Computed values

Formula	Case	Functional	Remark	Result
O vacancy with added SH near the interface of amorphous HfO2 on amorphous In2O3	0.6 Å from interface 1 on the amorphous In2O3 side	HISS	one site in one model; the passivant doesn't stay bonded at the defect; not checked against measurements	binding energy with respect to a gas-phase SH radical, positive when bound, with charge q = +1 before and after 3.38 eV; binding energy relative to an isolated SH radical (positive if bound) with the Fermi level at the conduction band minimum of amorphous In2O3 2.87 eV
otherwise Cl-covered Si(001)-2×1	reaction SiH3Cl(g) → SiH3* + Cl* (dissociative adsorption) at the two atoms of one dimer (bare Si and bare Si), 2.36 nm² cell	r2SCAN+rVV10	-	Si-Si distance at the transition state (a bond that the reaction forms) 2.93 Å; saddle-point distance R(Cl···Si) of the bond formed in the reaction 2.23 Å; TS bond length of the scissile Si-Cl bond 2.32 Å
a free-standing (110) film of 10 cation layers cut from rock salt (Fm-3m) MgO	2×2 cell, with 1 × (O replaced by 2 F) on each face per 50 Å² cell	one-shot HSE06 on r2SCAN+rVV10 orbitals and geometries	not checked against measurements; the k-mesh can miss a band edge	χ (bulk CBM, two-surface average) 0.95 eV
gaseous Hf(OMe)4(CO)	name: carbonyltetramethoxohafnium	binary-encounter-Bethe (BEB) theory on Hartree-Fock orbitals with an ωB97M-V threshold	not checked against measurements; Hartree-Fock's electronic state may differ from DFT's	10 eV total electron ionisation (EI) cross-section 0.138 Å²; 12 eV total electron ionisation (EI) cross-section 0.810 Å²; 15 eV total electron ionisation (EI) cross-section 2.65 Å²; 20 eV total electron ionisation (EI) cross-section 6.94 Å²; 30 eV total electron ionisation (EI) cross-section 14.5 Å²; 50 eV total electron ionisation (EI) cross-section 21.5 Å²